DFT results

With HSE06 hybrid DFT, we obtain for the (010) surface of MnZnF4 (space group P21/c) (7.2 Å film) (remark: not the ground state) a highest spin moment of any atom of 4.656 μ_B.

Calculations on the (10-11) surface of Tl2CrF6 (space group P-3m1) (10.4 Å film) with r2SCAN meta-GGA yield a highest spin moment of any atom of 1.744 μ_B.

Calculations on RbLiRuF₆(112̄0) (space group P312, no. 149) (thickness t = 5.3 Å) with HSEsol (remark: doubtful: the run may have ended in a false, metastable or unconverged electronic or spin state) yield a highest spin moment of any atom of 1.581 μ_B.

With r2SCAN meta-GGA, we obtain for KMnSbI₆(112̄0) (space group P312, no. 149) (thickness t = 11.3 Å) (remark: doubtful: the result may have an error that comes from the set-up or the analysis) a highest spin moment of any atom of 4.598 μ_B.